DFT results

With RPBE//rev-vdW-DF2, we obtain for SiCl2OH(ads) → SiClOH(ads) + Cl(ads) on hexagonal MoSi2(10-11) (Si termination) an activation barrier from the adsorbed reactant of 0.47 eV. Calculations on the reaction OSiO* → SiO* + O* on Si-terminated NbSi2(10-12) with optB88-vdW//rev-vdW-DF2 (remark: the same calculation in rev-vdW-DF2 missed its lab check; the surface itself rearranges; the barrier may be too low, as DFT didn't follow the whole path) yield an activation barrier from the adsorbed reactant of 0.53 eV. Calculations on Ru–C2H5 bond cleavage in adsorbed Ru(C2H5), giving Ru* + C2H5*, on Ru(10-15) with r2SCAN+rVV10//rev-vdW-DF2 (remark: the same calculation in rev-vdW-DF2 missed its lab check) yield an activation barrier from the adsorbed reactant of 0.58 eV. With rev-vdW-DF2, we obtain for conversion of the ring species cyclo[CH2CH2CH2CH2CH]* to cyclo[CH2CH2CH2CHCH]* with release of H* onto Co/Si-terminated CoSi(100) (remark: this method missed its lab check) an activation barrier from the adsorbed reactant of 0.52 eV.